According to LAK on r2SCAN geometries, an O atom (bonded to 2 In and 2 Zn; 2.69 Å from the defect) at an O vacancy holding two H (charge 0; as two H on metals; the missing O was bonded to 2 Ga and 1 Zn; nearest metals Zn at 1.8 Å, Ga at 2.0 Å, Ga at 2.2 Å, In at 3.6 Å and Zn at 3.7 Å) in non-crystalline InGaZnO4 formed by cooling at 270 kelvin per picosecond (remark: such values missed their lab check; a learned potential made the glass; includes a lasting rearrangement of the glass) has a ¹⁷O NMR quadrupolar coupling parameter C_Q of 1.17 MHz.